alpha-quartz SiO2 (P3221), F on O's site next to interstitial H, charge 0, atom: O with 2 Si at 1.59 to 1.60 Å, 2.4 Å from the defect | r2SCAN | ground-state partial charge on oxygen from Bader analysis -1.62 e | Δq_Bader(O) relative to the pristine bulk 0.00 e
bare monoclinic ZrO2(-111), surface O atom (bonded to 3 Zr, and to Hf of the adsorbate; 0.3 Å below the adsorbate-free surface's top heavy atom) beside intact adsorbed HfCp(NMe2)3, coverage 0.75 per nm² | r2SCAN on r2SCAN+rVV10 geometries | initial-state Bader charge of O (no core hole) -1.37 e | Bader charge of O with the core hole (hole charge included) -0.84 e
iridium monosilicide (Pnma, #62), O in an interstitial position (O_i), alternative low-energy configuration, O coordinated to 2 Si and 1 Ir, 1.39 Å from the closest Si site of the defect-free lattice | r2SCAN | QTAIM atomic charge q(O) -1.56 e | QTAIM atomic basin volume of O 9.8 Å^3
rutile tin dioxide (P4_2/mnm, #136), substitutional S on the O site (SO), charge 0, atom: O with 3 Sn at 1.94 to 2.04 Å, 4.2 Å from the defect | r2SCAN | ground-state partial charge on oxygen from Bader analysis -1.28 e | Δq_Bader(O) relative to the pristine bulk 0.01 e
amorphous InGaZnO4 surface at a coverage of 6.9 OH per nm², O atom (in CO; bonded to C, and to Zn of the surface) of reacted CO (turned into CHO2 (with OH from the slab, on In and Zn)), adsorbed at an areal density of 0.86/nm² | r2SCAN on r2SCAN+rVV10 geometries (remark: one small patch, and a learned potential made the glass; the surface is metastable, as it has a lower form; other products may be lower) | initial-state Bader charge of O (no core hole) -1.23 e | Bader charge of O with the core hole (hole charge included) -0.72 e | increase in the adsorbate's Bader electron population with the core hole (an overestimate of the charge transfer) 0.46
amorphous Al2O3 surface at a coverage of 7.2 OH per nm², surface O atom (bonded to O and 2 Al; 2.3 Å below the adsorbate-free surface's top heavy atom) beside reacted F2 (split into 2 × F (on Al)), adsorbed at an areal density of 0.90/nm² | r2SCAN on r2SCAN+rVV10 geometries (remark: one small patch, and a learned potential made the glass; the surface is metastable, as it has a lower form; other products may be lower; less sure, as electrons probably drifted into a level that the hole pulls down) | Bader charge of O with the core hole (hole charge included) -0.51 e
OH-terminated m-HfO2(-111) (terminal OH: 2.3 nm⁻², bridging OH: 2.3 nm⁻²), O atom (in C2F3O2; bonded to C, and to Hf of the surface; one of 2 alike) of the adsorbed product of the step OH* + CF3COOH → O2CCF3* + H2O, adsorbed at an areal density of 0.76/nm² | r2SCAN on r2SCAN+rVV10 geometries (remark: the product may have lower forms) | initial-state Bader charge of O (no core hole) -1.24 e | Bader charge of O with the core hole (hole charge included) -0.72 e | increase in the adsorbate's Bader electron population with the core hole (an overestimate of the charge transfer) 0.19
pristine rhodium (111) substrate, O atom (bonded to H and O, and to Rh of the surface) of intact adsorbed H2O2, adsorbed at an areal density of 1.01/nm² | r2SCAN on r2SCAN+rVV10 geometries (remark: at best metastable, as a reacted form is lower) | initial-state Bader charge of O (no core hole) -0.68 e | Bader charge of O with the core hole (hole charge included) -0.67 e | increase in the adsorbate's Bader electron population with the core hole (an overestimate of the charge transfer) 0.75
Si(100)-(2×1), with one OH and one H on each dimer, and every OH on the same side of the row, surface O atom (bonded to Si, and to Mo of the adsorbate; level with the adsorbate-free surface's top heavy atom) beside the adsorbed product of the step O-H* + MoO2Cl2 → O-MoO2Cl* + HCl, coverage 0.85 per nm² | r2SCAN on r2SCAN+rVV10 geometries (remark: the product may have lower forms) | initial-state Bader charge of O (no core hole) -1.33 e | Bader charge of O with the core hole (hole charge included) -0.82 e
ZnO(0001) (wurtzite, hydroxylated, 5.6 bridging OH/nm²), O atom (bonded to Mo) of intact adsorbed MoO2Cl2, adsorbed at an areal density of 0.92/nm² | r2SCAN on r2SCAN+rVV10 geometries (remark: the slab has an unscreened polarization field; partly dissociated, with a bond stretched by over 18%; a bond of the surface opens) | initial-state Bader charge of O (no core hole) -0.78 e
HfO2 (monoclinic, (010) orientation) between TiN(001) electrode layers, O atom (bonded to 4 Hf at 2.18 to 2.65 Å; 2.1 Å from the defect's centre; 3.8 Å into the monoclinic HfO2(010) from the electrode's outer plane) at interstitial H (1.7 Å into the monoclinic HfO2(010) from the electrode's outer plane) in a stack | r2SCAN (remark: one small model of the interface; the stack has a lower, rebuilt form; includes a wider rearrangement of the stack; atoms move off their sites) | ground-state atoms-in-molecules (AIM) charge on O -1.37 e | increase in electron population on the core-hole atom from states within about 1 eV of the Fermi energy 0.00
bixbyite indium oxide (Ia-3, #206), vacancy-Si pair (VIn–SiIn), defect charge -2, sites: In (6 × O at 2.18 Å) and In (6 × O at 2.13–2.23 Å) | r2SCAN | net atomic charge from Bader analysis for one O atom 3.2 Å from the center of the defect -1.27 e | net atomic charge from Bader analysis for one O atom 3.3 Å from the center of the defect -1.50 e | net atomic charge from Bader analysis for one O atom 3.7 Å from the center of the defect -1.27 e | mean Bader charge on 2 O atoms at 3.9 Å from the defect centre -1.25 e | net atomic charge from Bader analysis for one In atom 4.2 Å from the center of the defect 1.94 e | net atomic charge from Bader analysis for one In atom 4.3 Å from the center of the defect 1.92 e
W(110)/a-SiO2/W(110) stack with 1.8 extra O atoms per nm², O atom (bonded to 1 Si at 1.65 Å and 3 W at 2.17 to 2.25 Å; 1.4 Å outside the electrode's outer plane) in a stack | r2SCAN (remark: one small model of the interface; the stack has a lower, rebuilt form) | ground-state atoms-in-molecules (AIM) charge on O -1.49 e